Computed values

formula & space group & case & theory & remark & E$_{surf}$ [J m⁻²] \\
\hline
Zr$_{3}$O$_{4}$(001) surface & I-4m2 & - & DFT (r2SCAN) & - & 0.4 \\
KCuHfSe3 & Cmcm & (010) surface & DFT (r2SCAN) & may be polar & 0.7 \\
LaPt4Hg & F-43m & (111) surface & DFT (r2SCAN) & - & 1.5 \\
Os4ZnAl6Si & P2 & (11-1) surface & DFT (r2SCAN) & may be polar & 2.2 \\